First-principles data

formula  symmetry  case  theory  remark  result
orthorhombic SnAg3  #59  shear displacement by [010] across the (201) plane, between atomic planes 1.70 Å apart, axes b < c < a  LDA on r2SCAN geometries  not checked against measurements  γus (normal relaxation only) 907 mJ/m²
hexagonal Ge  #194  shear displacement by [0001] across the (10-10) plane, between atomic planes 2.31 Å apart  LDA on r2SCAN geometries  not checked against measurements  γus (normal relaxation only) 1054 mJ/m²
SiC  P63mc  slip by 1/3[-12-10] on (10-10), between atomic planes 0.89 Å apart, between its closer planes  HSE06 on r2SCAN geometries  not checked against measurements  γus (normal relaxation only) 4743 mJ/m²
cubic ZnSe  #216  1/6[11-2](111) slip, in the glide set, with 10×10²⁰ free electrons per cm³  DFT-r2SCAN  not checked against measurements  γus (normal relaxation only) 703 mJ/m²; fractional slip displacement at the energy maximum, relaxed only along the plane normal 0.5; ideal shear strength (atoms relaxed only normal to the slip plane) 10.15 GPa; generalized stacking fault energy (GSFE) at the end of the slip path, relaxed only normal to the fault plane 29.0 mJ/m²
cubic MgO  #225  1/2[1-10](110) slip  PBEsol on r2SCAN geometries  not checked against measurements  γus (normal relaxation only) 1055 mJ/m²
hexagonal InP  #186  1/3[-12-10](10-10) slip, between atomic planes 1.20 Å apart, between its closer planes  HSE06 on r2SCAN geometries  not checked against measurements  unstable stacking energy, atoms relaxed laterally as well as along the fault normal 1483 mJ/m²
cubic Ag  #225  1/6[11-2](111) slip, under 2% tensile biaxial strain in the plane  PBEsol on r2SCAN geometries  not checked against measurements  γus (normal relaxation only) 141 mJ/m²; generalized stacking fault energy (GSFE) at the end of the slip path, relaxed only normal to the fault plane 27.9 mJ/m²
ScN  Fm-3m  slip by 1/6[-1-12] on (111)  HSE06 on r2SCAN geometries  not checked against measurements  γus (normal relaxation only) 2222 mJ/m²; generalized stacking fault energy (GSFE) at the end of the slip path, relaxed only normal to the fault plane 2222 mJ/m²
cubic InAs  #216  1/2[1-10](111) slip, in the shuffle set  HSE06 on r2SCAN geometries  not checked against measurements; the cell has little or no gap  unstable stacking energy, atoms relaxed laterally as well as along the fault normal 822 mJ/m²
cubic CdTe  #216  1/6[11-2](111) slip, in the glide set, beside an intrinsic fault, as in twinning  LDA on r2SCAN geometries  not checked against measurements  γ_usf above the defect-free crystal, relaxed only along the plane normal 607 mJ/m²; generalised planar fault energy at full slip, measured from the fault-free crystal, with relaxation restricted to the normal direction 16.9 mJ/m²
monoclinic Ga2O3  #12  shear displacement by [001] across the (100) plane, between atomic planes 1.82 Å apart, axes b < c < a  HSE06 on r2SCAN geometries  not checked against measurements  γus (normal relaxation only) 1401 mJ/m²
cubic ScAl3  #221  1/2[1-10](111) slip, between atomic planes 2.43 Å apart, under 3% tensile strain along the plane's normal, counting the work against that constant stress  DFT-r2SCAN  not checked against measurements  unstable stacking energy, atoms relaxed laterally as well as along the fault normal 614 mJ/m²; u_max/u_slip on the γ-line, relaxed both normal to the plane and sideways 0.76
cubic PbSe  #225  1/2[1-10](110) slip  DFT-r2SCAN  not checked against measurements; the crystal is soft or unstable, so it depends on the cell's height  γus (normal relaxation only) 355 mJ/m²; fractional slip displacement at the energy maximum, relaxed only along the plane normal 0.5; ideal shear strength (atoms relaxed only normal to the slip plane) 3.35 GPa
cubic Al2Au  #225  1/2[110](001) slip, between atomic planes 1.50 Å apart  PBEsol on r2SCAN geometries  not checked against measurements  γus (normal relaxation only) 1958 mJ/m²
cubic Pt  #225  1/2[1-10](110) slip  LDA on r2SCAN geometries  not checked against measurements  γus (normal relaxation only) 711 mJ/m²
NiAl  Pm-3m  slip by [001] on (110), under 2% tensile biaxial strain in the plane  PBEsol on r2SCAN geometries  not checked against measurements  γus (normal relaxation only) 1333 mJ/m²